MeSH adsorbed on amorphous SiO2 with 2.1 OSiMe3 and 2.1 OH per nm², intact molecule, surface coverage 0.69 nm^-2 by RPBE-D3//r2SCAN+rVV10 (remark: not checked against measurements; distant slab atoms move, so it may depend on the cell's size; one small patch, and a learned potential made the glass; the surface is metastable, as it has a lower form) → adsorption energy (negative if bound) -0.49 eV
Cl2 adsorbed on the (0001) face of β-Si3N4 carrying 6.0 × 10¹⁴ cm⁻² NH2 and 6.0 × 10¹⁴ cm⁻² NH, intact molecule, surface coverage 0.67 nm^-2 by r2SCAN+rVV10 (remark: not checked against measurements) → adsorption energy (negative if bound) -0.74 eV
BuNH2 adsorbed on Si(100)-(2×1), with one OH and one H on each dimer, and every OH on the same side of the row, intact molecule, surface coverage 0.85 nm^-2 by HSE06-D3//r2SCAN+rVV10 (remark: not checked against measurements) → adsorption energy (negative if bound) -0.96 eV
EtCOOH adsorbed on hydroxylated α-Al2O3(0001), with 15.3 bridging OH per nm², intact molecule, surface coverage 0.73 nm^-2 by rev-vdW-DF2//r2SCAN+rVV10 (remark: not checked against measurements) → adsorption energy (negative if bound) -0.97 eV
SiH(CH3)3 adsorbed on the Mo (110) facet by RPBE//rev-vdW-DF2 (remark: the same calculation in rev-vdW-DF2 missed its lab check; some starts fell apart, so it may be short-lived) → adsorption energy (negative if bound) 0.44 eV, formation energy (against CH4(g), SiH4(g) and H2(g)) 1.42 eV
O3 on a-HfO2 with 6.7 F per nm², intact molecule, surface coverage 0.84 nm^-2 by rev-vdW-DF2//r2SCAN+rVV10 (remark: not checked against measurements; the gap nearly closes, so it's sensitive to the cell and method; one small patch, and a learned potential made the glass; the surface is metastable, as it has a lower form) → adsorption energy (negative if bound) -0.82 eV
RuCp2 adsorbed on Ru(0001) precovered with 1.3 (Cp) per nm², surface cell area 1.59 nm² by RPBE//rev-vdW-DF2 (remark: the same calculation in rev-vdW-DF2 missed its lab check on clean surfaces) → adsorption energy (negative if bound) 0.32 eV
HfCl4/anatase-TiO2(101), clean surface, intact molecule, surface coverage 0.86 nm^-2 by RPA@PBEsol//r2SCAN+rVV10 (remark: not checked against measurements) → adsorption energy (negative if bound) -2.30 eV
H2O2 adsorbed on TiN(111) terminated by a complete O layer on the sites of the next N layer, intact molecule, surface coverage 1.08 nm^-2 by rev-vdW-DF2 (remark: not checked against measurements; an idealized termination; at best metastable, as a reacted form is lower in r2SCAN+rVV10) → adsorption energy (negative if bound) -0.28 eV
PH3 adsorbed on Ni/Si-terminated NiSi(010) (axes b < a < c) by rev-vdW-DF2 (remark: this method missed its lab check) → adsorption energy (negative if bound) -1.03 eV